Calculated properties

crystal & symmetry & system & method & remark & substitution energy E_sub [eV] \\
\hline
antiperovskite Y3TlC & - & germanium on the thallium site, 1 in every 8 substituted & MACE-MPA-0 (machine-learned potential) & - & -0.32 \\
Hf3S4Se2 & P-3m1 & antimony on the selenium site, 1 in every 8 substituted & LDA & doubtful: it includes the strain energy of another functional's geometry & 2.40 \\